1. hexagonal BiSe (bismuth selenide) (P6_3mc, No. 186): LDA electronic DOS in a window of about ±0.2 eV centered on the Fermi energy 0.679 states/eV per atom
2. beta-MnO2: LDA (remark: not the ground state) net spin moment 0.90 μ_B/atom